First-principles data

Compound & Symmetry & System & Functional & Energy of disordered spins above the order [meV per spin] & Share of their size that disordered spins keep [%] & Change of pressure as the spins disorder [GPa] \\
\hline
tetragonal LaMn$_{2}$Si$_{2}$ & I4/mmm & transition: Néel & r²SCAN & 106 & 100 & 0.4 \\